Computed values

1. Sr4Zr2TiO8Se2 [Pc, monoclinic]: r2SCAN meta-GGA shear modulus of elasticity 59 GPa, Young's modulus 144 GPa
2. CoAl3Si2O10 [Pca21, orthorhombic]: r2SCAN meta-GGA B_0 175 GPa
3. La4Ni13Br [R-3m]: r2SCAN meta-GGA atomic volume 18 Å³ per atom
4. MnVO3-I: r2SCAN meta-GGA B_0 169 GPa